DFT results

Within DFT (r2SCAN), ordered Zn0.375Cd0.625Se0.5Te0.5 (Cm, #8) is found to have an onset of strong absorption (10 per μm) of 2.722 eV, a reflectance at 589 nm of 24.03 %, a refractive index at 589 nm of 2.913, an extinction coefficient at 589 nm of 0.158, a refractive index at 193 nm of 1.768 and an extinction coefficient at 193 nm of 2.075.